crystal & space group & case & method & semilocal ionisation energy [eV] & semilocal electron affinity [eV] \\
\hline
Ta$_2$WO$_8$ & Cmcm & (1 0 0) facet & r2SCAN+rVV10 & 7.41 & 5.15 \\
Na2ThN2 & P-3m1 & (11-20) surface, atoms: as cut & r2SCAN+rVV10 & 4.01 & 1.74 \\